Calculated properties

[PBEsol] Mg2VO4 (Fd-3m), Ga substituting for Mg, 1 in 8: average DOS within approximately ±0.4 eV of the Fermi level = 0.358 states/eV per atom, spin polarization P close to the Fermi level = 99.86 %, cell spin magnetic moment = 5 μB, largest atomic spin magnetic moment = 1.062 μB
[SOGGA] W3MoGe2Si6 (C2/m): average DOS within approximately ±0.4 eV of the Fermi level = 0.154 states/eV per atom